{"formula": "aqueous [Hf(C4H2O4)(OH)2(H2O)5]", "case": "dodecahedral, singlet, ligand bound by 1 carboxyl O; ligand, in any protonation state: maleate", "xc": "B3LYP-D4/C-PCM with 12 explicit outer waters", "mean Hf–O_carboxyl distance [Å]": 2.159, "mean Hf–O(hydroxido) bond length [Å]": 2.084, "average Hf–OH₂ bond length [Å]": 2.320, "H-bond count with outer waters (solute as donor)": 7, "count of accepted hydrogen bonds from outer-sphere water": 9}